fluorine-passivated β-Ga₂O₃(010) with 11.6 fluorine atoms per nm², ligand transfer F* + SiCl2(CH3)2 → Cl* + SiFCl(CH3)2, which hands Cl to a top Ga atom (originally bonded to 3 F and 2 O), 1.37 nm² cell | HSE06-D3(BJ)//r2SCAN+rVV10 (remark: not checked against measurements; the surface is metastable, as it has a lower form) | energy of the deepest minimum found relative to the separated reactants -1.91 eV
InF₃ (011̄2), ligand transfer F* + SiBr4 → Br* + SiFBr3, which hands Br to a top In atom (originally bonded to 6 F), 1.17 nm² cell | ωB97M-V//r2SCAN+rVV10 (remark: not checked against measurements) | energy of the deepest minimum found relative to the separated reactants -1.59 eV | ΔE_rxn from the most strongly bound state found to the separated products 0.55 eV
α-AlF₃(112̄0) surface, ligand transfer F* + HI → I* + HF, which hands I to a top Al atom (originally bonded to 5 F), 1.39 nm² cell | rev-vdW-DF2//r2SCAN+rVV10 (remark: not checked against measurements) | energy of the deepest minimum found relative to the separated reactants -0.80 eV | ΔE_rxn from the most strongly bound state found to the separated products 1.18 eV